First-principles data

When missing O atom with N added, near the boundary of amorphous SiO₂ on amorphous InGaZnO₄ (at a depth of 1.6 Å in amorphous SiO₂ from interface 1) is calculated with TASK (remark: one site in one model; one charge is only metastable; the same calculation in HSE06 missed its lab check), the E_t − E_v (+1/0), a-InGaZnO₄ is -0.28 eV. When an O vacancy with added 2 H near the interface of amorphous Al2O3 on amorphous InGaZnO4 (1.6 Å into the amorphous InGaZnO4 from interface 2) is calculated with r2SCAN (remark: one site in one model; one charge is only metastable; the glass itself may hold the carrier; the passivant doesn't stay bonded at the defect; the same calculation in HSE06 missed its lab check), the E_t − E_v (+2/0), a-InGaZnO₄ is 2.40 eV.